First-principles data

Cs2LiGaCl6 (space group Fm-3m), under 1 GPa pressure by DFT-PBEsol -> ε(0) 13.6
Ti2NbSb (space group Ama2) by SevenNet-0 (machine-learned potential) -> bulk modulus B 136 GPa
BiScO2S (space group P4mm) by DFT (LDA) -> atomic volume 17.1 A^3/atom
K2SnGeBr6 (space group R3) by DFT-r2SCAN -> lowest Γ-point phonon frequency excluding acoustic modes (imaginary reported as negative) 30.30 cm⁻¹, direction-averaged n(0) 1.875
ScPt2Si2 (space group C2/m) by AM05 -> atomic volume 16.2 A^3/atom
PtSi3C3Sn (space group Pm) by DFT-HSE06 -> calculated energy gap 0.00 eV
Li2WOF5 (space group Cm) by DFT-HSE06 -> calculated energy gap 0.00 eV
Mg2Hg5S7 (space group R3m), sheared by +4.5% between the [0001] and [1-100] axes by DFT-HSE06 -> avg. NN distance r_NN 2.515 Å, min. Mg–1NN distance 2.455 Å, longest Mg–X distance (X = first-shell neighbor) 2.495 Å
PbGe3O8 (space group Cmmm) by DFT-PBEsol -> calculated lowest direct bandgap 0.323 eV
CoAuBi3 (space group P21/m), +2% biaxial strain in (001), no Poisson relaxation by PET-OMat-S (machine-learned potential) -> lowest Γ-point phonon frequency excluding acoustic modes (imaginary reported as negative) 26.05 cm⁻¹
ilmenite sodium niobium oxide, under biaxial strain of -2% in the (0001) plane by DFT-r2SCAN -> ε(0) 13.6 [experiment: unstrained NaNbO3 (Pbcm): static permittivity = 260 (298 K, at 1 kHz)]
Mg2Mn2SeTe3 (space group P-4m2) by DFT-PBEsol (remark: not the ground state) -> lowest Γ-point phonon frequency excluding acoustic modes (imaginary reported as negative) 37.03 cm⁻¹
B2CS (space group I-42d) by DFT-HSE06 -> calculated energy gap 2.24 eV
lithium hexafluorotitanate (space group Fm-3m) by PET-MAD-S 1.6 (machine-learned potential) -> lowest Γ-point phonon frequency excluding acoustic modes (imaginary reported as negative) -228.4 cm⁻¹
sodium manganese trichloride (space group R-3), under biaxial strain of +3% in the (11-20) plane by DFT-PBEsol -> largest single-site spin moment (m_max) 4.445 Bohr magnetons, energy difference ΔE with respect to the unstrained lattice 5.288 meV/atom, half-trace of the in-plane stress tensor (compression negative) 1.205 GPa
Cd3STe2 (space group P3m1) by DFT-PBEsol -> lowest Γ-point phonon frequency excluding acoustic modes (imaginary reported as negative) 25.07 cm⁻¹, average κ_L at room temperature 3.612 W/m·K, κ_lat ⊥ c at room temperature 3.604 W/m·K, c-axis κ_lat at room temperature 3.627 W/m·K, average lattice thermal conductivity of the isotopically pure crystal at room temperature 3.656 W/m·K
V2Pt3Zn (space group P4/mmm) by DFT-HSE06 -> lowest Γ-point phonon frequency excluding acoustic modes (imaginary reported as negative) 68.09 cm⁻¹
Ti4AlAsN2 (space group P-6m2) by HISS -> calculated energy gap 0.00 eV
Mg3RhAg2 (space group P4/mmm) by DFT-PBEsol -> ΔH_f -0.32 eV atom⁻¹
Au4AgIn (space group C2/m) by DFT-r2SCAN -> ΔH_f -0.12 eV atom⁻¹
ZnGePAs (space group R3m), under 1 GPa pressure by DFT (LDA) -> density of electronic states g(E) within roughly 0.2 eV on either side of the Fermi level 0.077 states/eV per atom
Hf2Zr3TaCu2 (space group I4mm) by PET-OMat-S (machine-learned potential) -> bulk modulus B 113 GPa
YHf2 (space group R-3m) by DFT-HSE06 -> ΔH_f 0.13 eV atom⁻¹
antifluorite lithium telluride (space group Fm-3m), -1.5% biaxial strain in (001), no Poisson relaxation by rev-vdW-DF2 (remark: without LO-TO splitting) -> highest optical phonon frequency at Γ 329 cm⁻¹